ZrO2(-111) (monoclinic, hydroxylated, bridging OH at 4.5 nm⁻²), surface Zr atom (bonded to 6 O, and to O of the adsorbate; 1.3 Å below the adsorbate-free surface's top heavy atom) beside the adsorbed product of the step O-Zr(NMe2)3* + H2O → O-Zr(NMe2)2(OH)* + HNMe2 (earlier: Zr(NMe2)4 binds at O-H and loses NMe2 as HNMe2), coverage 0.75 × 10¹⁴ cm⁻² by r2SCAN ΔSCF on r2SCAN+rVV10 geometries (remark: its lab check passed, but had no case like this; the product may have lower forms; less sure for a transition metal in a compound) → Zr 3d5/2 binding energy shift relative to the substrate peak 0.28 eV, Zr 3d5/2 CLS in the initial-state approximation, relative to the substrate peak 0.18 eV, Zr 3d5/2 core-level shift from the substrate line (final-state part only) 0.10 eV